Calculated properties

Q: What does r2SCAN+rVV10 give for the (10-10) surface of ScCo2 (P63/mmc) (4.1 Å film) (remark: doubtful: it includes the strain energy of another functional's geometry)?
A: The surface energy per unit area is 2.04 J/m².

Task: estimate the r²SCAN result for the (001) surface plane of Ni6PdFe3 (P21/m, monoclinic) (8.2 Å thick film).
Answer: surface energy per unit area 2.07 J/m²

Q: What does r²SCAN give for the (10-11) surface of AlB2 (P6/mmm) (14.2 Å film)?
A: The surface energy per unit area is 1.50 J/m².

Q: What does r²SCAN give for the (100) surface plane of Ga2Ca8Si (C2/m, monoclinic) (8.5 Å thick film)?
A: The surface energy per unit area is 0.72 J/m².

Q: What does PET-OMat-S+D3(BJ) (machine-learned potential) give for the (100) surface of RbLiCl2 (Cmcm) (8.2 Å film)?
A: The surface energy per unit area is 0.31 J/m².

Task: estimate the HSE result for the (110) surface of PbCO2Cl (C2/m) (12.4 Å film).
Answer: surface energy per unit area 0.12 J/m²

Task: estimate the GGA-PBEsol result for the (110) surface of MgVCo2 (P4/mmm) (6.1 Å film).
Answer: surface energy per unit area 2.08 J/m²

Q: What does HISS give for the (001) surface of Pd3Au8 (C2/m) (9.9 Å film) (remark: doubtful: it includes the strain energy of another functional's geometry)?
A: The surface energy per unit area is 1.41 J/m².

Task: estimate the optPBE-vdW result for the (10-10) surface plane of AlMn2O6 (P-31m, trigonal) (16.3 Å thick film) (remark: doubtful: it includes the strain energy of another functional's geometry).
Answer: surface energy per unit area 1.87 J/m²

Task: estimate the HSE result for the (100) surface plane of Ni3GeSe4 (I-42m, tetragonal) (13.4 Å thick film) (remark: doubtful: it includes the strain energy of another functional's geometry).
Answer: surface energy per unit area 0.46 J/m²

Task: estimate the GGA-PBEsol result for the (001) surface plane of CuBa2O4 (I4/mmm, tetragonal) (12.8 Å thick film).
Answer: surface energy per unit area 0.37 J/m²

Task: estimate the SCAN+rVV10 result for the (10-10) surface plane of CuSe2 (P63/mmc, hexagonal) (9.8 Å thick film) (remark: doubtful: it includes the strain energy of another functional's geometry).
Answer: surface energy per unit area 0.34 J/m²

Task: estimate the TM result for the (110) surface plane of Ir2HfSc (P4/mmm, tetragonal) (8.8 Å thick film) (remark: doubtful: it includes the strain energy of another functional's geometry).
Answer: surface energy per unit area 2.25 J/m²

Task: estimate the GGA-PBEsol result for the (11-20) surface plane of Co2VSi3 (R3m, rhombohedral) (3.7 Å thick film).
Answer: surface energy per unit area 2.32 J/m²

Q: What does HSE give for the (11-20) surface plane of Hf3ZrC2Sn2 (P3m1, trigonal) (8.3 Å thick film) (remark: doubtful: it includes the strain energy of another functional's geometry)?
A: The surface energy per unit area is 2.15 J/m².

Q: What does r²SCAN give for the (100) surface of BaInP (Pnma) (3.8 Å film)?
A: The surface energy per unit area is 0.56 J/m².

Task: estimate the HSE result for the (11-20) surface plane of Sn2Zn2LaMg2 (R-3m, rhombohedral) (4.7 Å thick film) (remark: doubtful: it includes the strain energy of another functional's geometry).
Answer: surface energy per unit area 0.65 J/m²

Q: What does r2SCAN+rVV10 give for the (110) surface plane of In4NiSr (Cmcm, orthorhombic) (12.9 Å thick film)?
A: The surface energy per unit area is 1.00 J/m².

Task: estimate the PET-MAD-S 1.6 (machine-learned potential) result for the (110) surface plane of BaAsF (Cmcm, orthorhombic) (8.5 Å thick film).
Answer: surface energy per unit area 0.61 J/m²

Task: estimate the PBEsol+SOC result for the (100) surface plane of Mn2PuSi2 (I4/mmm, tetragonal) (5.7 Å thick film) (remark: doubtful: the run may have ended in a false, metastable or unconverged electronic or spin state).
Answer: surface energy per unit area 2.41 J/m²

Task: estimate the r²SCAN result for the (100) surface plane of Fe2BaSe4 (I4/m, tetragonal) (11.5 Å thick film) (remark: doubtful).
Answer: surface energy per unit area -0.63 J/m²

Task: estimate the r²SCAN result for the (010) surface plane of Au4PdSc (C2/m, monoclinic) (8.6 Å thick film).
Answer: surface energy per unit area 1.22 J/m²

Q: What does r2SCAN+D4 give for the (100) surface plane of ZnLi2SiS4 (I-4, tetragonal) (8.3 Å thick film)?
A: The surface energy per unit area is 0.73 J/m².

Task: estimate the GGA-PBEsol result for the (11-20) surface plane of Hf4Sb2AsP (P-3m1, trigonal) (9.5 Å thick film).
Answer: surface energy per unit area 1.72 J/m²